Computed values

[r2SCAN+rVV10] Ge7Si2Sn3 in Cm, aluminum-for-germanium substitution (Al(Ge)) (site 3 of 7), substitution level 1/21: DOS near EF (about ±0.4 eV) = 0.116 states/eV per atom
[DFT-PBEsol] potassium germanium chloride (KGeCl3) in P21/m, gallium-for-germanium substitution (Ga(Ge)), substitution level 1/6 (remark: doubtful): theoretical largest energy gap near the Fermi level = 1.726 eV
[SG4] tetragonal IrV, antimony-for-iridium substitution (Sb(Ir)), substitution level 1/16: DOS near EF (about ±0.4 eV) = 0.963 states/eV per atom
[PBEsol+DMFT] W3VS4Se4 in P3m1, neutral Se-on-S antisite (site 3 of 4), 36-atom cell: highest long-lived on-site d-electron moment in the paramagnetic (PM) phase = 0.532 μB, max. instantaneous d moment = 1.845 μB
[DFT-PBEsol] Al4Cu2Ti in R3m: DOS near EF (about ±0.2 eV) = 0.499 states/eV per atom
[DFT-r2SCAN] CoGe4Ni in Fmmm, silicon-for-germanium substitution (Si(Ge)), substitution level 1/16: DOS near EF (about ±0.4 eV) = 0.357 states/eV per atom
[DFT-r2SCAN] Ga3La2Pt4Sc in P-4m2, neutral platinum vacancy (V(Pt)) (site 3 of 3), 30-site supercell, all Δμ = 0 relative to the elemental phases: energy of formation = 2.96 eV
[DFT-PBEsol] CaCuGa2Pt in I-4m2, neutral copper vacancy (V(Cu)), 25-site supercell: DOS near EF (about ±0.4 eV) = 0.475 states/eV per atom
[DFT-HSE06] Cr2Rh3Zn in P4/mmm, (101) surface, 8.5 Å film (remark: doubtful: it includes the strain energy of another functional's geometry): E_surf = 1.98 J/m^2
[PET-OMAD-S (machine-learned potential)] Nb2As3 in C2/m: polycrystalline shear modulus in the Voigt-Reuss-Hill approximation = 55.52 GPa, VRH-averaged elastic modulus E = 137.0 GPa, largest normal-mode wavenumber at the simulation cell's Brillouin-zone center = 294.6 1/cm, Hill-averaged Poisson ratio = 0.234, polycrystalline longitudinal sound velocity = 4.670 km s⁻¹, transverse wave speed cT in a polycrystalline solid = 2.752 km s⁻¹
[PET-OMAD-S (machine-learned potential)] LaPdSi in I41md, (100) surface, 8.5 Å film: E_surf = 1.12 J/m^2
[HSEsol] Ni3PdAu3In2 in Cm: theoretical band-gap energy = 0.00 eV
[DFT-HSE06] BCd3O7P in Cm: theoretical band-gap energy = 4.02 eV
[DD-r2SCANH] AlGa5N6 in Pmm2, mercury-for-gallium substitution (Hg(Ga)) (site 1 of 3), substitution level 1/20 (remark: doubtful: the k-mesh, or the interpolation on it, may be too coarse): theoretical largest energy gap near the Fermi level = 1.942 eV, theoretical energy separation between the highest filled and lowest empty states = 0.331 eV, total spin moment per cell = 1 μB, maximum site-projected spin moment = 0.334 μB
[DFT-r2SCAN] (110)-oriented IrO4Ti surface in I41md, 6.9 Å thick: electron work function = 6.57 eV
[r2SCAN+SOC] (11-20)-oriented Pt2RhRu5 surface in P3m1, 5.4 Å thick: theoretical band-gap energy = 0.00 eV